First-principles data

Mg2Ge(111) [Fm-3m]/Mg4Ta2O9(0001) [P-3c1] interface; r²SCAN+rVV10 with HSE06 band edges; valence band step from Mg4Ta2O9 to Mg2Ge 4.91 eV; conduction band step from Mg4Ta2O9 to Mg2Ge -0.56 eV
crystalline Ir3Pd on amorphous ZrO2 with 4.5 O/nm² between them; r2SCAN (remark: a learned potential made the glass; this method failed its lab check); effective work function of the metal on the dielectric 5.727 eV